Ta2Al3 in C2/m, (100) surface / DFT (r2SCAN) / work function 4.10 eV
FeAg in #123 / DFT (r2SCAN) / volume 14.9 Å³ per atom
(10-13)-oriented wurtsalt ZnZrN₂ surface in #156 / r2SCAN+rVV10 (remark: may be polar) / surface energy 1.88 J/m²
(110)-oriented CuHg₂GaSe₄ surface in #82 / r2SCAN+rVV10 / surface energy 0.48 J/m²
Sr₂B₂O₅ (strontium pyroborate) in #14, (100) slab, on: cation / DFT (r2SCAN) / adsorption energy of H2O on a metal or metalloid ion -1.10 eV / adsorption energy of NH3 on a metal or metalloid ion -0.77 eV / adsorption energy of H2O on a metal or metalloid ion less that of NH3 -0.34 eV
orthorhombic lead antimonate in #46 / hybrid DFT (HSE06) / calculated band gap 3.19 eV
CsBi₂CuS₄ in #36 / hybrid DFT (HSE06) / calculated least direct gap 1.29 eV
KZn4Sb3O12 in R3 / DFT (r2SCAN) / energy of a vacancy of O in a face 1.44 eV
Ca2AuGa5 in Amm2, (113) surface / RPBE / adsorption energy of H by RPBE -0.17 eV
Mn₅SiB₂ in #140 / DFT (PBEsol) / volume 9.5 Å³ per atom
Cs₂LiSbCl₆ in #225 / r2SCAN+rVV10 / net moment 0.00 μB per atom
(331)-oriented TiRh₂Be surface in #225 / DFT (r2SCAN) / work function 3.99 eV
Ag₂PdF₅ in #15 / DFT (r2SCAN) / density 6.05 g/cm³ / energy above competing phases -3 meV/atom / cohesive energy 3.15 eV/atom
TlAg₇Cd₄Ge₄S₁₆ in #1 / r2SCANh / energy of formation -0.47 eV per atom
(110)-oriented AgCdInSe₃ surface in #20 / DFT (r2SCAN) (remark: on (110), next to Cd and Se) / barrier to splitting gaseous H2 in r2SCAN 1.388 eV / barrier to splitting adsorbed H2 in r2SCAN 1.44 eV / transition-state energy for splitting H2 in r2SCAN 1.39 eV / energy of H2's fragments side by side in r2SCAN 1.22 eV
Cd2SnSiP4 in I-4 / HSE06 with spin-orbit coupling where it matters, averaged at 300 K, over all directions / mean hole mass in HSE06 0.59 mₑ
(0001)-oriented Na₂CdSn surface in #194 / RPBE (remark: on (0001), next to Cd, Na and Sn) / barrier to splitting adsorbed N2 in RPBE 4.83 eV / barrier to splitting gaseous N2 in RPBE 4.74 eV / energy of N2's fragments side by side in RPBE 3.26 eV / transition-state energy for splitting N2 in RPBE 4.74 eV
Ce3AlC in Pm-3m / DFT (r2SCAN) / largest atomic moment 0.68 μB / magnetisation 0.23 T / size of the spin polarisation at Fermi level 39 % / lead of parallel spins over the best other order 17 meV per magnetic atom
(010)-oriented perovskite SrIrO₃ surface in #62, slab: large / DFT (r2SCAN) / adsorption energy of CH3 by r2SCAN -0.40 eV
GdZnIn in P63/mmc / DFT (r2SCAN) / net moment 2.51 μB per atom
Li₂ZnGeO₄ (lithium zinc germanate) in #7 / DFT (r2SCAN) / energy of a vacancy of O in a face 3.66 eV
Ba3(AsO4)2 in R-3m / DFT (r2SCAN) / elongation of the equilibrium shape 1 / flatness of the equilibrium shape 1.3 / share of the equilibrium shape on its main form of face 27 % / mean surface energy of the equilibrium shape 0.65 J/m² / formation energy of a 5 nm particle -2.442 eV per atom / sphericity of the equilibrium shape 0.94
Zr15GeO32 in P1 / G0W0 with spin-orbit coupling / calculated band gap 5.64 eV
Ba2Zr3S8 in C2/m / r2SCAN+rVV10 / density 3.76 g/cm³ / energy above competing phases 52 meV/atom / cohesive energy 5.64 eV/atom
Co₃RuO₈ in #71 / DFT (r2SCAN) / density 6.25 g/cm³ / energy above competing phases -11 meV/atom / cohesive energy 4.76 eV/atom / states at Fermi level 0.25 per eV per atom
AcN (actinium nitride) in #186 / DFT (r2SCAN) / shear modulus 18 GPa / Young's modulus 50 GPa
Sr2TeS in R-3m / DFT (r2SCAN) / volume 32.4 Å³ per atom
NbN (niobium nitride) in #189, (10-11) slab / DFT (r2SCAN) / work function 3.91 eV [experiment: NbN (phase not stated): work function 3.92 eV]
(201)-oriented Ba₂LuAuO₄ surface in #123 / DFT (r2SCAN) (remark: may be polar) / surface energy 0.87 J/m²
pirquitasite (silver zinc tin sulfide) in #82 / r2SCAN+rVV10 / density 4.85 g/cm³ / energy above competing phases 8 meV/atom / cohesive energy 3.46 eV/atom [experiment: density 4.822 g/cm³ (pirquitasite, calculated from X-ray cell, X-ray diffraction)]
ScTi₂N₂ in #71 / DFT (r2SCAN) / elongation of the equilibrium shape 1.16 / flatness of the equilibrium shape 1.01 / share of the equilibrium shape on its main form of face 62 % / mean surface energy of the equilibrium shape 1.72 J/m² / formation energy of a 5 nm particle -1.506 eV per atom / sphericity of the equilibrium shape 0.83
FeIn31O32 in I4mm / HSEsol / energy of formation -1.41 eV per atom